Computed values

In vacancy in the vicinity of the a-In₃GaZn₂O₈/a-HfO₂ interface, 3.2 Å into the amorphous In3GaZn2O8 from interface 1 by TASK (remark: one site in one model; the glass itself may hold the carrier; the same calculation in HSE06 missed its lab check) => Fermi level above the amorphous In₃GaZn₂O₈ VBM at which charge states -1 and -3 have equal formation energy 0.69 eV
O vacancy in the vicinity of the a-In₃GaZn₂O₈/a-Al₂O₃ interface, 1.4 Å into the amorphous Al2O3 from interface 2, at a site bonded to 3 Al by r2SCAN (remark: one site in one model; one charge is only metastable; a nearby site is lower; a lower state of another sort isn't counted; includes a wider rearrangement of the stack; a lower structure may be missing; the same calculation in HSE06 missed its lab check) => Fermi level above the amorphous In₃GaZn₂O₈ VBM at which charge states +2 and 0 have equal formation energy 2.00 eV